compound & system & theory & remark & Arrhenius activation energy of molecular desorption (250 °C) [eV] & log10 of the rate constant of molecular desorption in s⁻¹ (150 °C) & log10 of the rate constant of molecular desorption in s⁻¹ (250 °C) & log10 of the rate constant of molecular desorption in s⁻¹ (350 °C) \\
\hline
a-SiO2 (4.1 OH/nm²) & tetrakis(dimethylamido)zirconium adsorbed on a full inhibitor layer of acetic acid (bound by AcOH + OH* → C2H3O2* + H2O; 3.4 per nm²), lateral cell area: 1.45 nm² & transition-state theory on optB88-vdW//r²SCAN+rVV10 & not checked against measurements; one patch of a glass that a learned potential made; the slab has a lower form; with estimated vibrations & 1.18 & 8.1 & 10.8 & 12.6 \\